First-principles data

1. B2AsP in P-4m2, No. 115, (2+2) SL: GFN1-xTB (tight binding) average electron effective mass 0.38 mₑ
2. Ba2Sr2SbBiO in Cm, 2 + 2 superlattice: r²SCAN average electron effective mass 0.24 mₑ
3. Na2Sr2ZnHgBi2 in P-4m2, No. 115, (2+2) SL: GGA-PBEsol (remark: doubtful: the gap is so narrow that the bands may be inverted) average electron effective mass 0.18 mₑ
4. AgGaS2 in P3m1, No. 156: r²SCAN average electron effective mass 0.33 mₑ
5. KNaCu2Te2 in P-3m1, No. 164: LDA (VWN) average electron effective mass 0.08 mₑ
6. Pb3SnSeSTe2 in Cm, No. 8, (1+1) SL: TM average electron effective mass 0.23 mₑ
7. ferroelectric LiTaO3 in R3c: vdW-DF3-opt2 average electron effective mass 1.02 mₑ
8. Cu2C2N2SeS in P3m1, No. 156, (1+1) SL: r2SCAN-L average electron effective mass 0.53 mₑ
9. TiPt2Se3S3 in R-3, No. 148, (2+2) SL: r2SCAN+D3(BJ) average electron effective mass 1.45 mₑ
10. MgGeSbAs in I212121, No. 24, (3+3) SL: SG4 average electron effective mass 0.05 mₑ
11. CaMg2Se3 in P-3m1, No. 164: GGA-PBEsol average electron effective mass 0.39 mₑ
12. Mg2Zn2SSe3 in Cm, No. 8: r²SCAN average electron effective mass 0.17 mₑ
13. Be4IrAl in F-43m, No. 216: r²SCAN average electron effective mass 0.20 mₑ
14. LaYZn2As2O2 in P4mm, No. 99, (1+1) SL: GGA-PBEsol average electron effective mass 0.23 mₑ
15. Zn2HfSnO6 in R3, No. 146, (1+1) SL: GGA-PBEsol average electron effective mass 0.29 mₑ
16. Mg2SiGeO6 in Amm2, No. 38, (2+2) SL: DFT-LDA average electron effective mass 0.40 mₑ